crystal & system & functional & remark & result \\
\hline
bare monoclinic-phase HfO$_2$ ($\bar{1}$11) substrate & F atom (bonded to Mo; F-Mo 1.84 Å) of intact adsorbed MoF6, coverage 0.76 per nm² & r2SCAN ΔSCF on r2SCAN+rVV10 geometries & not checked against measurements; at best metastable, as a reacted form is lower & initial-state F 1s chemical shift referenced to Mo-bonded F in the free MoF$_6$ molecule -1.12 eV \\
dried amorphous SiO2, with strained, exposed Si and 1.4 free OH per nm² & F atom (in FN; bonded to N; accepting an H bond from O) of reacted NF3 (split into FNO (with O from the slab, with no bond to the surface) and 2 × F (on Si)), coverage 0.69 per nm² & r2SCAN ΔSCF on r2SCAN+rVV10 geometries & not checked against measurements; one small patch, and a learned potential made the glass; the surface is metastable, as it has a lower form; other products may be lower & initial-state F 1s chemical shift referenced to N-bonded F in the free NF$_3$ molecule -2.27 eV \\